## C vacancy close to the SiO2/4H-SiC interface, SiO2 covering both polar faces of the 4H-SiC, 3.8 Å deep in 4H-SiC from interface 1, SiO2 on the (0001) Si face, 4-fold Si-coordinated site
HSE06 hybrid DFT results
remark: one site in one model; this method missed its lab check
thermodynamic transition level ε(+1/0) relative to the valence band maximum of amorphous SiO2: 3.72 eV
separation between the amorphous SiO2 conduction-band edge and the +1/0 trap level, EC − Et: 3.76 eV
thermodynamic charge-state transition energy (0/-1) measured from the valence band top of 4H-SiC: 2.58 eV
0/-1 charge-transition level with respect to the 4H-SiC CBM, positive below it: 0.55 eV
thermodynamic transition level ε(0/-1) relative to the valence band maximum of amorphous SiO2: 4.71 eV
separation between the amorphous SiO2 conduction-band edge and the 0/-1 trap level, EC − Et: 2.76 eV

## amorphous InGaZnO4 (cooled at 270 K/ps), O atom (bonded to 3 In and 1 Ga; 3.53 Å from the defect) at interstitial H (charge +1; as a hydroxyl; nearest metals Ga at 2.6 Å, Zn at 2.7 Å, In at 2.7 Å, In at 3.0 Å and In at 3.0 Å)
r2SCAN meta-GGA results
remark: such values missed their lab check; a learned potential made the glass; includes a lasting rearrangement of the glass
¹⁷O quadrupolar coupling constant C_Q: -2.89 MHz
EFG tensor asymmetry: 0.44

## a-SiO2 with an OH site density of 4.1 sites/nm², reaction O-H* + Hf(NMe2)4 → O-Hf(NMe2)3* + HNMe2 (Hf(NMe2)4 = tetrakis(dimethylamido)hafnium) at a full inhibitor layer of trimethoxy(phenyl)silane (bound by SiPh(OMe)3 + H* → SiC8H11O2* + CH4O; 2.1 per nm²), supercell area of 1.45 nm²
rev-vdW-DF2//r2SCAN+rVV10 results
remark: not checked against measurements; one patch of a glass that a learned potential made; the slab has a lower form; the top may be a constrained point on the way into the layer
transition-state energy referenced to the reactants at infinite separation: 0.10 eV
ΔE‡ (from the adsorbed state): 0.89 eV

## dissociation of adsorbed CH2CH2I into adsorbed CH2CHI and H on Mo(110)
harmonic transition-state theory on rev-vdW-DF2 results
remark: this method missed its lab check on barriers; the path may rise further; only an estimate, as no saddle converged; a reactant or product has no intact minimum
base-10 logarithm of the forward reaction rate constant in s⁻¹ at 200 °C: 11.2
base-10 logarithm of the forward reaction rate constant in s⁻¹ at 300 °C: 11.4
base-10 logarithm of the forward reaction rate constant in s⁻¹ at 400 °C: 11.5

## fivefold-coordinated site on ScF3(100), reaction Sc(OCH3)2* + F* → Sc vacancy + ScF(OCH3)2(g) at a top Sc atom (originally bonded to 5 F), cell area 1.62 nm²
ωB97M-V//r2SCAN+rVV10 results
remark: not checked against measurements; the vacancy's form may be peculiar to r2SCAN+rVV10
etch product desorption energy: 5.64 eV

## gas-phase dissociative ionization e⁻ + AlCpCl2 → AlCpCl + Cl⁺ + 2 e⁻
r2SCAN-D4//ωB97X-D3(BJ) results
remark: not checked against measurements
thermochemical threshold at 0 K: 17.78 eV

## monoclinic hafnium oxide, nearest-neighbor Ti_Hf–F_i pair, charge-state-specific ground-state geometry
HSE06 hybrid DFT results
remark: the supercell may bias an open shell's anisotropy; not checked against measurements
lowest principal elastic dipole moment at charge -2 and EF = Ev (positive sign: defect expands the lattice): -0.7 eV
P2 (principal elastic dipole components ordered P1 ≤ P2 ≤ P3, positive = expansive), q = -2, EF = E_VBM: -0.1 eV
largest principal value of the elastic dipole tensor in charge state -2 with the Fermi level at the VBM (positive for lattice expansion): 5.0 eV

## W5Si3 (pentatungsten trisilicide) (I4/mcm), at stoichiometry
r2SCAN + transition-state theory with r2SCAN vibrations results
remark: this method missed its lab check on diffusion in compounds; leaves out a mechanism that could be faster; a lower path may exist
Ea(W, ∥ c, 300 °C) for net transport, non-tracer: 3.50 eV
log10 of the mass-transport (non-tracer) diffusion coefficient of W along the c axis in cm²/s at 100 °C: -48.4
log10 of the mass-transport (non-tracer) diffusion coefficient of W along the c axis in cm²/s at 300 °C: -31.9
log10 of the mass-transport (non-tracer) diffusion coefficient of W along the c axis in cm²/s at 400 °C: -27.4
D0 of W for net transport (not tracer), ∥ c: 0.07 cm²/s
activation volume for net-transport (non-tracer) diffusion of W along the c axis: 0.45 atomic volumes

## diamond cubic silicon, nearest-neighbor S_Si–S_Si pair, charge +2, atom: Si with 1 S at 2.29 Å and 3 Si at 2.33 to 2.37 Å, 2.3 Å from the defect
HSE06 ΔSCF on r2SCAN geometries results
remark: such values missed their lab check; one k-point can split like atoms by about 0.3 eV; the frozen core may make Si's shifts 10 to 20% too large
ΔBE(Si 2p) vs. defect-free bulk: 1.46 eV

## bare Ru(0001), C atom (in C4H10AlO; bonded to 3 H and C; one of 2 alike) of reacted AlMe2(OiPr) (split into C4H10AlO (on Ru) and CH3 (on Ru)), coverage 0.99 per nm²
RPBE ΔSCF on r2SCAN+rVV10 geometries results
remark: not checked against measurements; other products may be lower; a charge-transfer final state, so the main line may lie higher
core-level C 1s binding-energy shift (relative to C bonded to 3 H and C in gaseous AlMe2(OiPr), after adding the adsorbate-free surface's work function): -0.44 eV

## the reaction cyclo[CH2CH2CH2CH2CH2CH2CH2CH2]* → cyclo[CH2CH2CH2CH2CH2CH2CH2CH]* + H* on Ir(211)
RPBE//rev-vdW-DF2 results
remark: the reactant is unbound in this method, so this means little
energy barrier for the surface reaction from the adsorbed initial state: 0.39 eV

## (0001) surface of β-Si3N4 terminated by NH2 (6.0 nm⁻²) and NH (6.0 nm⁻²), etch step (*N)SnF3 + H2O(g) → *NH + SnF3(OH)(g) (H2O breaking the last Sn-N back bond; once the site has reacted with 2 HF; Sn in place of the reacting Si atom; the site also has a dative bond to *NH; the site also has a dative bond to *NH2), in-plane cell area of 1.50 nm²
transition-state theory on r2SCAN+rVV10 results
remark: this method missed its lab check on barriers; the products lie above the transition state
base-10 logarithm of the reaction rate in s⁻¹ per unoccupied site, starting from the gaseous reactant at 1 Torr and 25 °C: -10.6
base-10 logarithm of the reaction rate in s⁻¹ per unoccupied site, starting from the gaseous reactant at 1 Torr and 250 °C: -5.2
base-10 logarithm of the reaction rate in s⁻¹ per unoccupied site, starting from the gaseous reactant at 1 Torr and 600 °C: -2.2
log10 k (k in s⁻¹, reaction from the adsorbed state, 25 °C): -8.9
log10 k (k in s⁻¹, reaction from the adsorbed state, 250 °C): 0.1
log10 k (k in s⁻¹, reaction from the adsorbed state, 600 °C): 4.9

## bare (0001) surface of α-Al2O3, ordered monolayer of the sulfonic acid C8H18O3S (R-SO3H → RSO3* + H*, R = octyl, H* on a surface anion)
BEEF-vdW on rev-vdW-DF2 geometries results
remark: this kind of calculation missed its lab check
surface coverage that minimizes the energy per molecule (out of 2.56, 3.41 and 5.11): 2.56 molecules/nm²

## Ta(NH2)(HI)I3(ads) → Ta(NH2)I3(ads) + HI(ads) on ε-TaN(10-11) (N termination)
RPBE//rev-vdW-DF2 results
remark: this method puts whole depositions too far uphill
ΔE_rxn (species adsorbed separately): -0.90 eV

## gas-phase dissociative ionization e⁻ + SiHMeCl → SiHMe + Cl⁺ + 2 e⁻
B2GP-PLYP-D3(BJ)//ωB97X-D3(BJ) results
remark: not checked against measurements
thermochemical threshold at 0 K: 16.67 eV

## S substituting for Mo at the (211) twin boundary in C11b MoSi2, area per solute atom of 0.85 nm²
r2SCAN meta-GGA results
remark: not checked against measurements; the solute relaxes over 1 Å off that site
energy change on moving the solute from a substitutional site in bulk MoSi2 to the most stable segregation site: -2.40 eV

## pristine (110) facet of InP, reaction H2S(g) → SH* + H* (dissociative adsorption; SH goes to the In atom and H to the P atom) at two top atoms that surface each other across a trough (bare In and bare P), simulation cell of area 1.47 nm²
r2SCAN+rVV10 results
remark: charges from the smooth valence density
transition-state Bader charge of the reacting indium atom: 0.96 e
transition-state Bader charge of the reacting phosphorus atom: -0.75 e
transition-state Bader charge of the reacting sulfur atom: -0.34 e
transition-state Bader charge of the reacting hydrogen atom: 0.14 e

## scandium-doped wurtzite AlN (8.33% of cation sites), (0001) film with εxx = εyy = -1% in the film plane, one Al44Sc4N48 SQS supercell, all dipoles reversed together via the layered hexagonal structure
r2SCAN meta-GGA results
remark: the same calculation in r2SCAN+rVV10 missed its lab check; real films switch at far lower fields
intrinsic coercive field for forward switching, from the steepest slope of the energy path: 39.2 MV/cm
backward-switching intrinsic Ec, from the steepest gradient of the energy–polarization path: 39.3 MV/cm